Calculated properties

BiCuOSe (P4/nmm), under 4 GPa | DFT-PBE | relative volume change -4.628 %
AuPdSn2 (P-31m), at 2 GPa | DFT-PBEsol | relative volume change -1.755 %